DFT-r2SCAN predicts that Zn3BeS4 in I-42m, #121 (temperature: 300, grain: 20) has a lattice contribution to the thermal conductivity at 300 K, maximized over direction (Boltzmann equation, r2SCAN functional) of 19.66 W m-1 K-1, a κ_L (avg., isotopically pure, 300 K, r2SCAN-BTE) of 20.11 W m-1 K-1, a four-phonon scattering rate of heat-carrying phonons normalized to their total rate at 300 K (Boltzmann equation, r2SCAN functional) of 9.2 %, a Λ at κ_cum/κ_L = 0.5 (r2SCAN phonon BTE, 300 K) of 240.5 nm, a lattice thermal conductivity along the a axis at 300 K from the Boltzmann transport equation with r2SCAN of 18.54 W m-1 K-1 and a phonon thermal conductivity along b at 300 K from r²SCAN Boltzmann transport calculations of 18.54 W m-1 K-1.
phonons at Γ and the response to a field (r2SCAN+rVV10) gives AgInTeSe in I212121 (temperature: 300, bands: hse06, carriers: electrons, doping: 19) a total (electronic + ionic) dielectric constant passed to AMSET of 11.9 and an effective polar optical phonon energy of 21 meV.
DFT-r2SCAN gives the (130) facet of Nb4N5 in I4/m, #87 a work function of 3.33 eV.
DFT-r2SCAN gives the (112) facet of VFe6Ge in P4/mmm, #123 a surface energy of 2.15 J m⁻².
DFT-r2SCAN gives the (001) surface of ErCoC in P42/mmc a surface energy of 2.00 J m⁻².
Boltzmann equation in PET-MAD, on a structure that the potential relaxed and DFT didn't predicts that RbAgPS3 in C2/m (temperature: 300) has a coherence (tunnelling) conductivity normalised to total κ_L at 300 K (BTE, MLIP force constants) of 20.23 %, a τ_4ph⁻¹/τ_tot⁻¹ for heat-carrying phonons at T = 300 K (machine-learned potential, Boltzmann equation) of 19.2 %, a phonon mean-free-path at a normalised accumulated thermal conductivity of 0.5 at 300 K (Peierls–Boltzmann equation, ML interatomic potential) of 6.2 nm, a MLIP lattice thermal conductivity in the a direction at 300 K from the phonon BTE of 0.42 W m-1 K-1, a lattice contribution to the thermal conductivity along b at 300 K (Boltzmann transport, ML interatomic potential) of 0.53 W m-1 K-1 and a κ_L along c at 300 K (MLIP-BTE) of 1.03 W m-1 K-1.
In the lab, Hf2Si (I4/mcm) shows a formation enthalpy of -190 kJ/mol (298 K). DFT-PBEsol predicts that Hf2Si in I4/mcm, #140 has an E_form of -0.80 eV/atom.
Boltzmann equation in r2SCAN predicts that Ba3Ta4O12 in Im-3m (remark: without scattering by electrons; metallic, and in good metals electrons carry most of the heat; the lattice part leaves out scattering by electrons, so may be too high) has a ratio of maximum to minimum directional lattice thermal conductivity at 300 K from the Boltzmann transport equation with the r2SCAN functional of 1.00, a κ_lat along the lowest-conductivity axis (T = 300 K, r²SCAN) of 12.46 W m-1 K-1 and a r2SCAN BTE lattice thermal conductivity at 300 K, averaged over x, y and z of 12.46 W m-1 K-1.
DFT-r2SCAN gives CsPt2P2 in C2/m, #12 a calculated density of 7.87 g/cm³, an energy relative to competing phases of 48 meV atom⁻¹, an E_coh of 4.42 eV/atom and a N(E_F) of 0.28 per eV per atom.
DFT-HSE06 predicts that YAlTeO6 in P-31c, #163 has a calculated smallest direct band-gap energy E_g,dir of 5.76 eV and a calculated band gap including spin-orbit coupling of 5.64 eV.
isotropic Eliashberg theory in r2SCAN predicts that Rb2Ag2Zn in Immm, #71 (spin-orbit: if heavy) has an isotropic Eliashberg T_c (r2SCAN, SOC-corrected where applicable) of 0.2 K.
r2SCAN+rVV10 gives KSrN4 in I41/amd, #141 a degree of current spin polarization (negative when minority-spin dominated) of 0.00 %, a Fermi velocity (RMS average) of 2.36 10⁵ m/s, a minimum plasma energy ħω_p over all directions of 1.71 eV, a ρλ product of 37.5 10⁻¹⁶ Ω m², a ρ_0λ along the optimal transport axis of 32.6 10⁻¹⁶ Ω m² and a ρλ along the worst axis of 40.6 10⁻¹⁶ Ω m².